Computed values

We ran DD-r2SCAN + one-dimensional multiphonon theory with HSE06 coupling on a Be_Si-Mg_Si pair in 4H-SiC (hexagonal–hexagonal Si site pair, spin magnetic moment 1 μB at charge -1 and 0 μB at charge -2, in a higher-lying local minimum at charge -2) (remark: the spin is unsure; from an extrapolated curve; other routes probably dominate; such values missed their lab check badly, and real capture can be far faster) and found that its direct nonradiative multiphonon hole capture cross section at room temperature, initial charge state -2 is 1.4e-16 cm². We ran r2SCAN + one-dimensional multiphonon theory with HSE06 coupling on a Zn_Ga-V_Ga pair in wurtzite GaN in P6_3mc, No. 186 (spin state with total moment 0 μB for defect charge 0 and 1 μB for defect charge -1, metastable form of the defect at charge -1) (remark: the same atoms are lower as another defect; a lower electronic state was found; such values missed their lab check badly, and real capture can be far faster) and found that its electron capture cross section by direct multiphonon emission at room temperature for the defect in charge state 0 is 4.2e-15 cm².